## m-HfO2 (010) slab in vacuum (P21/c, 6 cation layers), H2O adsorbed on both faces, 2 per 26 Å² on each
one-shot HSE06 on r2SCAN+rVV10 orbitals and geometries results
remark: this method missed its lab check; sensitive to the arrangement of H; the k-mesh can miss a band edge
mean bulk-based ionization potential (IP) of the top and bottom surfaces: 6.69 eV

## free-standing (011) slab of polar orthorhombic (Pca21) Hf0.5Zr0.5O2 with 8 cation layers, Ps along c, interleaved Hf and Zr atomic layers, double-sided HCl adsorption, 3 per side per 37 Å² cell
r2SCAN+rVV10 results
remark: not checked against measurements; it may have no barrier to the lower form; some molecules are loosely bound and turn easily; sensitive to the arrangement of H; only metastable; the k-mesh can miss a band edge
IP of the P+ surface: 5.43 eV
ionization energy (IE) at the face with negative polarization charge: 7.62 eV
depth of the conduction band minimum below the vacuum level of the positive polar face: 3.89 eV
electron affinity (EA) on the face with negative polarisation charge: 6.09 eV
theoretical band gap Eg (counting any surface states): 1.54 eV

## free-standing (001) slab of polar orthorhombic (Pca21) ZrO2 with 6 cation layers, [001] polar axis, two-sided H2O adsorption, 3 per side per 27 Å² cell, sides defined by the as-cut polarization
r2SCAN+rVV10 results
remark: not checked against measurements; the film left that phase as it relaxed, and what it became depends on the search; some molecules are loosely bound and turn easily; sensitive to the arrangement of H; the k-mesh can miss a band edge
IP of the P+ surface: 6.06 eV
ionization energy (IE) at the face with negative polarization charge: 5.22 eV
depth of the conduction band minimum below the vacuum level of the positive polar face: 1.57 eV
electron affinity (EA) on the face with negative polarisation charge: 0.73 eV
theoretical band gap Eg (counting any surface states): 4.49 eV